Computed values

formula	space group	case	functional	remark	surface formation energy [J m⁻²]
Mg4Cu20CdZn15	R-3m	(10-14) surface	DFT (r2SCAN)	-	1.37
monoclinic LiZnTiVN4	Pc	(1 1 -1) surface	DFT (r2SCAN)	-	1.30
hexagonal Ni3Sn	P6_3/mmc	(11-20) surface, NSP calculation	DFT (r2SCAN)	-	1.75
orthorhombic YBC5	Amm2	(1 0 1) surface	DFT (r2SCAN)	-	1.44
rhombohedral PtGe2S2	R-3	(13-41) surface	r2SCAN+rVV10	-	0.97
cubic uranium dodecaboride	Fm-3m	(2 1 0) surface	DFT (r2SCAN)	-	3.16
rhombohedral Sn3Ta4O13	R3	(10-11) surface	DFT (r2SCAN)	-	0.89
CaGeO3 wollastonite	P-1	(001) surface	DFT (r2SCAN)	perhaps lowered by a distortion	0.70
orthorhombic AgGeSbO5	Pna2_1	(0 0 1) surface	DFT (r2SCAN)	may be polar	1.27
monoclinic Ba3Al6Si2O16	C2	(1 1 -1) surface	DFT (r2SCAN)	perhaps lowered by a distortion	1.49
rhombohedral FeCr3O6	R3	(01-12) surface	r2SCAN+U	-	1.58
MgBeSi2As4	I-4	(102) surface	DFT (r2SCAN)	-	0.81
ReB2-type tungsten diboride	P6_3/mmc	(11-20) surface	DFT (r2SCAN)	-	3.63
triclinic Ba4LuYGa2O10	P-1	(0 0 1) surface	DFT (r2SCAN)	-	0.92
rhombohedral AlTi3Si3O12N	R3	(10-11) surface	DFT (r2SCAN)	-	1.59
KNbTe2	P63/mmc	(10-12) surface	DFT (r2SCAN)	-	0.36